Calculated properties

DFT-HSE06 predicts that AsCeO4 (space group I4_1/amd, #141) has a computed minimum vertical gap between the valence and conduction bands of 3.57 eV.
r²SCAN+rVV10 predicts that C20H17GeN (space group P-1, #2) has a Ge quadrupolar coupling constant CQ (absolute value) of 37.5 MHz and a highest nuclear quadrupole resonance frequency of germanium of 6.25 MHz.
r²SCAN+U shifted to the HSE06 gap predicts that NaCrSi2O6 (space group C2/c) has a static index of refraction (electronic only) of 1.72, a high-frequency dielectric constant of 2.96, a n at 589 nm of 1.74, a birefringence Δn at long wavelengths of 0.016, a birefringence value (Δn) at λ = 589 nm of 0.017 and an Abbe number Vd of 53. Measurements on it find a refractive index of 1.756 (ureyite, at 589 nm, middle principal value).
DFT-r2SCAN gives YIrGa4Al intermetallic (space group P4/mmm, #123) a shortest Ir–Ga bond length of 2.54 Å, a shortest Ga–Al bond length of 2.98 Å and a shortest Y–Ga bond length of 2.98 Å.
DFT-r2SCAN predicts that Co2AsTe (space group P-6m2) has an As quadrupolar coupling constant CQ (absolute value) of 70.3 MHz, a highest nuclear quadrupole resonance frequency of arsenic of 35.1 MHz, an EFG tensor eigenvalue Vzz for Te of 2.15 ×10²¹ V/m² and a tellurium electric field gradient (EFG) asymmetry parameter of 0.00.
DFT-r2SCAN predicts that PdAg9Au2 (space group P4/mmm) (remark: metallic, and in good metals electrons carry most of the heat) has a bulk modulus divided by modulus of rigidity of 3.42, a longitudinal acoustic velocity of 3.69 km/s, a vt of 1.69 km/s, a mean sound speed of 1.91 km/s, a Debye temperature θD of 221 K and a κL,min of 0.59 W/(m K).
DFT-r2SCAN predicts that manganese platinum antimonide (Mn3Pt12Sb) (space group P4/mmm, #123) has a shortest Mn–Pt bond length of 2.75 Å, a dNN(Pt–Pt) of 2.76 Å and a shortest Pt–Sb bond length of 2.79 Å.
r²SCAN+rVV10 gives the Mössbauer hyperfine parameters of 119Sn in silver tin iodide (Ag2Sn3I8) (space group C2/m, #12) a site-averaged isomer shift δIS (CaSnO3 or SnO2 reference) of 4.06 mm/s.
DFT-r2SCAN gives rubidium copper sulfide (Rb3Cu8S6) (space group C2/m, #12) a Cu 3d projected DOS at the Fermi level (states/eV per Cu atom) of 0.34 and a S 3p projected DOS at the Fermi level (states/eV per S atom) of 0.48.
r²SCAN+rVV10 gives francium gold bromide (Fr2AuBr) (space group R-3m, #166) a cell volume per atom of 48.7 Å³ per atom.
r²SCAN+rVV10 gives LiInTeSe (space group Cc) an In quadrupolar coupling constant CQ (absolute value) of 11.5 MHz, a highest nuclear quadrupole resonance frequency of indium of 1.87 MHz, an EFG tensor eigenvalue Vzz for Te of -38.1 ×10²¹ V/m², a tellurium electric field gradient (EFG) asymmetry parameter of 0.58, an EFG tensor eigenvalue Vzz for Se of -22.5 ×10²¹ V/m² and a selenium electric field gradient (EFG) asymmetry parameter of 0.74.
r²SCAN+rVV10 gives lithium samarium holmium telluride (Li2SmHoTe4) (space group P2/m, #10) an electron effective mass along [010] of 0.37 m_e, an electron effective mass me* at 7° from c of 0.39 m_e and an effective mass of electrons at an angle of 7° to the normal of the (100) plane of 0.50 m_e.
r²SCAN+U predicts that cesium rubidium neptunium oxide (CsRbNpO4) (space group I4mm, #107) has a cell volume per atom of 19.7 Å³ per atom.
DFT-r2SCAN gives tantalum copper germanide (Ta2Cu3Ge) (space group P6_3/mmc, #194) a resistivity × MFP, worst axis of 20.3 ×10⁻¹⁶ Ω m².
DFT-r2SCAN gives zirconium niobium ruthenium silicide (ZrNbRu2Si2) (space group Pm, #6) a Zr 4d orbital occupancy per atom of 3.0, a barycentre of the filled part of the Zr 4d band referenced to the Fermi energy of -2.81 eV, a Nb 4d orbital occupancy per atom of 4.2, a barycentre of the filled part of the Nb 4d band referenced to the Fermi energy of -2.82 eV, a Ru 4d orbital occupancy per atom of 7.4 and a barycentre of the filled part of the Ru 4d band referenced to the Fermi energy of -2.83 eV.
DFT-HSE06 predicts that cesium thallium yttrium bromide (Cs2TlYBr6) (space group P2_1/c, #14) has a computed minimum vertical gap between the valence and conduction bands of 4.64 eV, a computed band-gap energy (incl. SOC) of 4.23 eV and a computed smallest same-k valence-to-conduction gap with SOC of 4.30 eV.